DFT results

Within r²SCAN+rVV10, w-Al0.75Sc0.25N with 6.25% O on the anion sublattice and 2.08% compensating vacancies on the cation sublattice ((0001) thin film under -1% biaxial strain, one quasirandom Al35Sc12N45O3 supercell) is found to have an effective number of nearest neighbors of O of 2.8 and an average bond distance of O to its bonded neighbors of 1.869 Å.
tetragonal (P42/nmc) Hf0.5Zr0.5O2 doped with 6.25 at.% Ti (cation basis) (coherent with the (001) plane of the polar phase at 0% biaxial strain, in its own most stable orientation, one SQS supercell (Hf15Zr15Ti2O64)) was studied in r²SCAN+rVV10, where its effective number of nearest neighbors of O equals 3.1 and its average bond distance of O to its bonded neighbors equals 2.113 Å.
Within r²SCAN+rVV10, antipolar orthorhombic (Pbca) Hf0.5Zr0.5O2 with Ca on 3.12% of the cation sites and compensating vacancies on 1.56% of the O sites (clamped to the polar phase's (001) plane at +3% biaxial strain, in its own lowest orientation, one quasi-random Zr16Hf15CaO63 cell) is found to have an effective number of nearest neighbors of O of 3.4 and an average bond distance of O to its bonded neighbors of 2.155 Å.
Within r²SCAN+rVV10, aluminum-doped Hf0.5Zr0.5O2, monoclinic P21/c polymorph, 6.25% cation-site substitution, 1.56% of O sites vacant as compensation (coherent with the (001) plane of the polar phase at +1% biaxial strain, in its own most stable orientation, one SQS supercell (Hf15Zr15Al2O63)) is found to have an effective number of nearest neighbors of O of 3.3 and an average bond distance of O to its bonded neighbors of 2.106 Å.
Within r²SCAN+rVV10, cerium-doped o-Hf0.5Zr0.5O2 (Pbcn), dopant content 6.25% of cation sites (coherent with the (001) plane of the polar phase at -2% biaxial strain, in its own most stable orientation, one SQS supercell (Hf15Zr15Ce2O64)) is found to have an effective number of nearest neighbors of O of 2.9 and an average bond distance of O to its bonded neighbors of 2.089 Å.
Ba-doped tetragonal (P42/nmc) Hf0.5Zr0.5O2 with Ba on 3.12% of cation sites and compensating vacancies on 1.56% of O sites (coherent with the (111) plane of the polar phase at +2% biaxial strain, in its own most stable orientation, one SQS supercell (Zr16Hf15BaO63)) was studied in r²SCAN+rVV10 (remark: the tetragonal cell is distorted, and is tetragonal only on average), where its effective number of nearest neighbors of O equals 3.3 and its average bond distance of O to its bonded neighbors equals 2.145 Å.
Within r²SCAN+rVV10, non-polar orthorhombic (Pbcn) ZrO2 with Sc on 12.5% of the cation sites and Nb on 12.5% of the cation sites (stress-free, one quasi-random Zr24Sc4Nb4O64 cell) is found to have an effective number of nearest neighbors of O of 2.8 and an average bond distance of O to its bonded neighbors of 2.074 Å.
Within r²SCAN+rVV10, Sb-doped tetragonal (P42/nmc) Hf0.5Zr0.5O2 with Sb on 12.5% of cation sites and compensating vacancies on 3.12% of O sites (relaxed lattice parameters and positions (zero stress), one Hf14Zr14Sb4O62 SQS, no configurational averaging) (remark: the tetragonal cell is distorted, and is tetragonal only on average) is found to have an effective number of nearest neighbors of O of 3.2 and an average bond distance of O to its bonded neighbors of 2.134 Å.
polar Pca2₁ Hf0.5Zr0.5O2 containing La on 6.25% of cation sites together with compensating O-site vacancies on 1.56% of O sites ((001) thin film under -1% biaxial strain, one quasirandom Hf15Zr15La2O63 supercell) was studied in r²SCAN+rVV10, where its effective number of nearest neighbors of O equals 3.3 and its average bond distance of O to its bonded neighbors equals 2.134 Å.
rocksalt-structured Zn0.67Mg0.33O with substitutional Be at a cation fraction of 8.33% (relaxed lattice parameters and positions (zero stress), one Zn28Mg16Be4O48 SQS, no configurational averaging) was studied in r²SCAN+rVV10, where its effective number of nearest neighbors of O equals 4.7 and its average bond distance of O to its bonded neighbors equals 1.997 Å.
polar orthorhombic (Pca21) HfO2 with Al on 6.25% of the cation sites, Sc on 6.25% of the cation sites and compensating vacancies on 3.12% of the O sites (stress-free, one quasi-random Hf28Al2Sc2O62 cell) was studied in r²SCAN+rVV10, where its effective number of nearest neighbors of O equals 3.3 and its average bond distance of O to its bonded neighbors equals 2.105 Å.
tetragonal (P42/nmc) Hf0.5Zr0.5O2 doped with 37.5 at.% Ce (cation basis) (relaxed lattice parameters and positions (zero stress), one Ce12Hf10Zr10O64 SQS, no configurational averaging) was studied in r²SCAN+rVV10, where its effective number of nearest neighbors of O equals 3.5 and its average bond distance of O to its bonded neighbors equals 2.212 Å.
Within r²SCAN+rVV10, tetragonal (P42/nmc) ZrO2 with Ga on 3.12% of the cation sites, Sc on 3.12% of the cation sites and compensating vacancies on 1.56% of the O sites (stress-free, one quasi-random Zr30GaScO63 cell) is found to have an effective number of nearest neighbors of O of 3.3 and an average bond distance of O to its bonded neighbors of 2.145 Å.
Within r²SCAN+rVV10, tetragonal (P42/nmc) HfO2 co-doped with 3.12 at.% Gd and 3.12 at.% Ta (cation basis) (relaxed lattice parameters and positions (zero stress), one Hf30GdTaO64 SQS, no configurational averaging) (remark: the atoms moved further after the cell was relaxed, which leaves some stress) is found to have an effective number of nearest neighbors of O of 3.2 and an average bond distance of O to its bonded neighbors of 2.129 Å.
Pca2₁ ZrO2 with La on 6.25% and W on 3.12% of the cation sites (relaxed lattice parameters and positions (zero stress), one Zr29La2WO64 SQS, no configurational averaging) was studied in r²SCAN+rVV10, where its effective number of nearest neighbors of O equals 3.3 and its average bond distance of O to its bonded neighbors equals 2.140 Å.
Within r²SCAN+rVV10, zinc-doped Hf0.5Zr0.5O2, monoclinic P21/c polymorph, 3.12% cation-site substitution, 1.56% of O sites vacant as compensation (coherent with the (111) plane of the polar phase at -2% biaxial strain, in its own most stable orientation, one SQS supercell (Zr16Hf15ZnO63)) (remark: the monoclinic phase is strongly distorted) is found to have an effective number of nearest neighbors of O of 3.3 and an average bond distance of O to its bonded neighbors of 2.119 Å.
Within r²SCAN+rVV10, tetragonal (P42/nmc) Hf0.5Zr0.5O2 with Sn on 6.25% of the cation sites (clamped to the polar phase's (111) plane at 0% biaxial strain, in its own lowest orientation, one quasi-random Hf15Zr15Sn2O64 cell) is found to have an effective number of nearest neighbors of O of 3.2 and an average bond distance of O to its bonded neighbors of 2.135 Å.
Within r²SCAN+rVV10, polar orthorhombic (Pca21) ZrO2 with Y on 6.25% of the cation sites and Ta on 6.25% of the cation sites ((001) film at -2% biaxial strain, one quasi-random Zr28Y2Ta2O64 cell) is found to have an effective number of nearest neighbors of O of 3.4 and an average bond distance of O to its bonded neighbors of 2.125 Å.
lutetium-doped Hf0.5Zr0.5O2, monoclinic P21/c polymorph, 6.25% cation-site substitution, 1.56% of O sites vacant as compensation (coherent with the (001) plane of the polar phase at +2% biaxial strain, in its own most stable orientation, one SQS supercell (Hf15Zr15Lu2O63)) was studied in r²SCAN+rVV10, where its effective number of nearest neighbors of O equals 3.4 and its average bond distance of O to its bonded neighbors equals 2.136 Å.
non-polar orthorhombic HfO2 (space group Pbcn) co-doped with 12.5 cat.% Lu and 12.5 cat.% Ta (relaxed lattice parameters and positions (zero stress), one Hf24Lu4Ta4O64 SQS, no configurational averaging) was studied in r²SCAN+rVV10, where its effective number of nearest neighbors of O equals 2.8 and its average bond distance of O to its bonded neighbors equals 2.073 Å.
tetragonal (P42/nmc) Hf0.5Zr0.5O2 with Y on 12.5% of the cation sites and compensating vacancies on 3.12% of the O sites (clamped to the polar phase's (001) plane at -2% biaxial strain, in its own lowest orientation, one quasi-random Hf14Zr14Y4O62 cell) was studied in r²SCAN+rVV10, where its effective number of nearest neighbors of O equals 3.5 and its average bond distance of O to its bonded neighbors equals 2.156 Å.
Within r²SCAN+rVV10, a zb-GaN supercell whose cation sublattice is 4.17% magnesium and whose anion sublattice is 4.17% oxygen (relaxed lattice parameters and positions (zero stress), one Ga46Mg2N46O2 SQS, no configurational averaging) is found to have an effective number of nearest neighbors of O of 4.0 and an average bond distance of O to its bonded neighbors of 2.000 Å.
Within r²SCAN+rVV10, Pca2₁ Hf0.5Zr0.5O2 with 3.12% Ta on cation sites and 1.56% N on anion sites (relaxed lattice parameters and positions (zero stress), one Zr16Hf15TaO63N SQS, no configurational averaging) is found to have an effective number of nearest neighbors of O of 3.4, an average bond distance of O to its bonded neighbors of 2.136 Å, an effective number of nearest neighbors of N of 3.6 and an average bond distance of N to its bonded neighbors of 2.102 Å.
gadolinium and niobium co-doped ZrO2, monoclinic P21/c polymorph, 6.25% and 6.25% of cation sites respectively (relaxed lattice parameters and positions (zero stress), one Zr28Gd2Nb2O64 SQS, no configurational averaging) was studied in r²SCAN+rVV10, where its effective number of nearest neighbors of O equals 3.4 and its average bond distance of O to its bonded neighbors equals 2.141 Å.